InLiSe3Zr (space group Cmcm, orthorhombic) was studied in r2SCAN meta-GGA, where its magnitude of the In quadrupole coupling constant equals 70.5 MHz, its highest In NQR frequency equals 11.6 MHz, its zz component of the Zr electric-field-gradient tensor in its principal axis system equals 6.87 ×10²¹ V/m², its (V_xx − V_yy)/V_zz at the Zr site equals 0.18, its magnitude of the Zr quadrupole coupling constant equals 29.2 MHz and its highest Zr NQR frequency equals 8.72 MHz.
BiK2Te4Y (space group P2/m, monoclinic) was studied in r²SCAN shifted to the HSE06 gap + SOC, where its theoretical absorption onset relative to the band gap equals 0.06 eV, its direct optical absorption onset E_onset at 10 μm⁻¹ equals 1.91 eV, its direct optical absorption coefficient α at λ = 589 nm equals 18 per μm and its ideal solar cell efficiency for a 0.5 μm thick absorber with direct absorption only equals 29.4 %.
Fe6RhPd12 (space group R-3) was studied in r2SCAN meta-GGA, where its worst-axis resistivity scaling figure of merit ρ_0 × λ equals 16.3 ×10⁻¹⁶ Ω m² and its degree of spin polarization of the current equals 77 %.
ordered ZrGa0.5Al2.5 (space group Pbam, orthorhombic) was studied in r2SCAN meta-GGA, where its number of electrons in occupied 4d states per Zr atom equals 3.5, its normalized first moment of the occupied Zr 4d projected density of states about E_F equals -2.86 eV, its number of electrons in occupied 4s states per Ga atom equals 1.0, its normalized first moment of the occupied Ga 4s projected density of states about E_F equals -7.29 eV, its number of electrons in occupied 4p states per Ga atom equals 2.2 and its normalized first moment of the occupied Ga 4p projected density of states about E_F equals -4.07 eV.
Within r2SCAN meta-GGA, BPt8Si2 (space group C2/m, monoclinic) is found to have a bare plasma frequency ω_pl of 5.83 eV, a root-mean-square Fermi velocity of 7.65 ×10⁵ m/s, a bulk resistivity × electron mean free path of 11.7 ×10⁻¹⁶ Ω m², a minimum unscreened plasma frequency of 5.79 eV, a max. plasma freq. of 5.86 eV and a figure of merit ρλ along the optimal transport axis of 11.5 ×10⁻¹⁶ Ω m².
Within r²SCAN+rVV10, B2Br8NaTl (space group R-3, rhombohedral) is found to have an enthalpy of formation of -0.83 eV atom⁻¹.
Within r2SCAN meta-GGA, Ir2La3 (space group R-3, rhombohedral) is found to have an enthalpy of formation of -0.73 eV atom⁻¹.
AuInO2 (space group R-3m, rhombohedral) was studied in r2SCAN meta-GGA, where its electron density-of-states effective mass equals 0.41 m_e, its N_c at 300 K equals 6.5e+18 per cm³, its CB1–CB2 separation equals 3.66 eV, its m_h equals 0.66 m_e, its m*_DOS,h equals 3.4 m_e and its effective density of states in the valence band at 300 K equals 1.6e+20 per cm³.
Mn2NiS4 (space group C2/m, monoclinic) was studied in r2SCAN meta-GGA, where its volume equals 16.3 Å^3/atom.
MgFeIr6 (space group P4/mmm) was studied in r2SCAN meta-GGA, where its modulus of rigidity (G) equals 131 GPa, its elastic modulus (E) equals 339 GPa, its Poisson's ratio equals 0.30, its mass density equals 18.1 g/cm^3, its bulk modulus equals 279 GPa and its universal anisotropy index A^U equals 0.74.
Within r²SCAN+U shifted to the HSE06 gap, As2CoO7Zn (space group P21/c, monoclinic) is found to have a direct optical absorption onset E_onset at 1 μm⁻¹ of 4.29 eV, a theoretical absorption onset relative to the band gap of 0.78 eV, a direct optical absorption onset E_onset at 10 μm⁻¹ of 5.42 eV, a direct optical absorption coefficient α at λ = 589 nm of 0.00 per μm and an ideal solar cell efficiency for a 0.5 μm thick absorber with direct absorption only of 0.2 %.
As3Y4 (space group R-3m, rhombohedral) was studied in r²SCAN+rVV10, where its bare plasma frequency ω_pl equals 1.92 eV, its root-mean-square Fermi velocity equals 2.86 ×10⁵ m/s, its bulk resistivity × electron mean free path equals 43.9 ×10⁻¹⁶ Ω m², its minimum unscreened plasma frequency equals 1.63 eV, its max. plasma freq. equals 2.04 eV and its figure of merit ρλ along the optimal transport axis equals 39.9 ×10⁻¹⁶ Ω m².
Al2CaCu2 (space group I4/mmm, tetragonal) was studied in r2SCAN meta-GGA (remark: metallic, and in good metals electrons carry most of the heat), where its Pugh's ratio B/G equals 2.10, its longitudinal speed of sound equals 5.55 km s⁻¹, its transverse speed of sound equals 2.99 km s⁻¹, its average sound velocity equals 3.34 km s⁻¹, its Debye temperature equals 382 K and its minimum lattice contribution to the thermal conductivity equals 0.95 W/mK.
CaLa4P5 (space group Immm, orthorhombic) was studied in r²SCAN+rVV10, where its bare plasma frequency ω_pl equals 2.29 eV, its root-mean-square Fermi velocity equals 2.75 ×10⁵ m/s, its bulk resistivity × electron mean free path equals 28.4 ×10⁻¹⁶ Ω m², its minimum unscreened plasma frequency equals 1.75 eV, its max. plasma freq. equals 2.74 eV and its figure of merit ρλ along the optimal transport axis equals 20.3 ×10⁻¹⁶ Ω m².
AgGdO12P4 (space group P21/c, monoclinic) was studied in r2SCAN meta-GGA, where its average volume of silver atoms by Bader partitioning equals 19.5 Å³, its average volume of gadolinium atoms by Bader partitioning equals 14.2 Å³, its average volume of phosphorus atoms by Bader partitioning equals 2.8 Å³ and its average volume of oxygen atoms by Bader partitioning equals 15.3 Å³.
Within r2SCAN meta-GGA, In5MgNi6 (space group Immm, orthorhombic) is found to have an enthalpy of formation of -0.14 eV atom⁻¹.